Computed values

We ran LAK on r²SCAN geometries on an In atom (bonded to 5 O; 3.85 Å from the defect) at an O vacancy holding one H (charge +1; as H on metal; the missing O was bonded to 2 Ga and 1 Zn; nearest metals Zn at 2.0 Å, Ga at 2.5 Å, Ga at 3.3 Å, In at 3.6 Å and In at 3.7 Å) in underdense amorphous InGaZnO₄ of density 4.75 g/cm³ (remark: such values missed their lab check, which had only other elements; a learned potential made the glass; includes a lasting rearrangement of the glass) and found that its quadrupole coupling C_Q of ¹¹⁵In is 205 MHz.